C2 I1 Y3 (P-3m1), neutral vacant yttrium site (Va_Y) (6-fold site), supercell of 24 atoms by r2SCAN → cell spin magnetic moment 3.001 μ_B, highest spin moment of any atom 0.344 μ_B
Al1 B2 N2 P1 (Cm), neutral vacant aluminum site (Va_Al), supercell of 36 atoms by r²SCAN+D3(BJ) (remark: doubtful) → cell spin magnetic moment 0.333 μ_B, highest spin moment of any atom 0.159 μ_B